Simulation summary

Compound, Space group, System, Method, Remark, Result
4H-silicon carbide, -, Asᵢ center, DFT (r2SCAN), the guest may have taken a host atom's site; this charge state isn't settled, arsenic Bader net charge at a total defect charge of +1 -2.01 e
reaction Ti(CH3)2(NH3)Cp2* → Ti(CH3)(NH3)Cp2* + CH3* on N/Ti-terminated TiN(100), -, -, harmonic transition-state theory on RPBE//rev-vdW-DF2, -, "decadic logarithm of the forward rate coefficient in s⁻¹ at 200 °C 6.3; decadic logarithm of the forward rate coefficient in s⁻¹ at 300 °C 7.6; decadic logarithm of the forward rate coefficient in s⁻¹ at 400 °C 8.5; log10 of the reverse rate constant in s⁻¹ at 300 °C, per site at unit coverages 1.2"
ferroelectric orthorhombic hafnium oxide, -, "(Ti_{Hf}–Hᵢ) defect complex, charge -3, C1 symmetry, atom: the defect's H, with 2 Hf and 5 O as neighbours", DFT (r2SCAN), -, Einstein wavenumber ν̃_E in the stiffest direction with the remaining atoms held fixed 1549 1/cm; single-atom vibrational frequency along the axis of intermediate stiffness with all other atoms frozen 1395 1/cm; lowest principal Einstein frequency of the atom with the rest of the lattice held fixed 1042 1/cm
additional H atom in a-W₆₄B₂₀N₁₆, -, "single supercell, highest TS on the easiest percolation path, d(W) = 1.79, 1.81, 1.83 Å", DFT (r2SCAN), a learned potential made the glass, "lowest of three H normal-mode frequencies (imaginary), host fixed 803 1/cm; H vibrational frequency (host atoms fixed, middle of three modes) 1619 1/cm; H vibrational frequency (frozen host, highest of three modes) 1874 1/cm"
"hydroxylated α-cristobalite SiO₂(101) (single silanols, 4.9 OH/nm²)", -, "band of the O-H stretch of weakly hydrogen-bonded OH bonded to Si (the lower in wavenumber of 2 such; one mode per cell) at the reacting site before the step O-SiMe3* + ZrCl4 → O-ZrCl3* + SiMe3Cl (earlier: SiMe3(NMe2) binds at O-H and loses NMe2 as HNMe2), computational cell 1.6 nm² in area", r2SCAN+rVV10, -, avg. bond length (stretching bonds) 0.968 Å; bond-parallel Cartesian force constant k∥ between the two bonded atoms 47.1 eV/Å²; HB length (H...O) 2.34 Å
the reaction SiBrCl* → SiBr* + Cl* on Si-terminated Mo5Si3(110), -, -, rev-vdW-DF2, this method missed its lab check, "intrinsic activation energy of the surface step, from the adsorbed reactant 0.76 eV"
α-quartz germanium dioxide, P3₁21, "(Hf_{Ge}–Hf_{Ge}) defect complex, charge +1, spin 1/2, about C1 symmetry, nucleus: Ge with 4 O at 1.73 to 1.74 Å, 3.36 Å from the atom with the most spin", DD-PBE0 on HSE06 geometries, "a lower, rearranged state exists; the sign means little, as η is near 1", e²qQ/h of ⁷³Ge -17.0 MHz
vapor-phase conversion of RuH₂(PF₃)₃ into RuH₂(C₂H₅)I(PF₃)₃ via CH₃CH₂I oxidative addition, -, -, ωB97X-D3(BJ), "a species has a lower, rearranged form", C···I distance for the cleaved bond in the product 3.47 Å; MBO(C···I) for the cleaved bond in the product 0.00; newly formed Ru–C bond distance in the product 2.21 Å; Ru–C Mayer bond order in the product (new bond) 0.85; newly formed Ru–I bond distance in the product 2.70 Å; Ru–I Mayer bond order in the product (new bond) 0.78